Simulation summary

formula  case  method  remark  l = 0 component of the spin population in the atom's PAW augmentation sphere [electrons]  n_p↑ − n_p↓ within the atomic PAW sphere [electrons]  l = 2 spin population in the atom's PAW augmentation sphere [electrons]
amorphous form of InGaZnO4  In atom (neighbours O at 2.10, 2.14, 2.20, 2.28, 2.29 and 2.32 Å; nearest metal Zn at 3.01 Å; 3.93 Å from the defect) at an O vacancy (charge +1; the missing O was bonded to 1 In, 1 Ga and 2 Zn; nearest metals Ga at 1.9 Å, Zn at 2.3 Å, In at 2.4 Å, Zn at 2.4 Å and In at 3.6 Å)  DFT (r2SCAN)  a learned potential made the glass; it may ionize in a larger cell; this form is never the stable one in HSE06  0.003  0.001  0.000